Calculated properties

Q: What does HSE06 hybrid DFT give for Ca2AgAu (space group Amm2)?
A: The theoretical band gap is 0.00 eV.

Task: estimate the vdW-DF3-opt1 result for Bi3GaO (space group Pm-3m) (remark: without LO-TO splitting).
Answer: highest zone-center phonon frequency 144 cm⁻¹

Q: What does PET-MAD-S 1.6+D3(BJ) (machine-learned potential) give for FrNaHgS2 (space group I-4m2)?
A: The shear modulus (Hill average) is 15.77 GPa, the Young's modulus (Hill average) is 39.50 GPa, the elastic constant C11 is 54.02 GPa, the elastic constant C12 is 12.86 GPa, the elastic constant C13 is 16.60 GPa and the elastic constant C33 is 40.26 GPa.

Task: estimate the r2SCAN meta-GGA result for Ba2Rh2Zn (space group R-3m) ((0001) biaxial strain, ε = -0.8%) (remark: without LO-TO splitting).
Answer: highest zone-center phonon frequency 218 cm⁻¹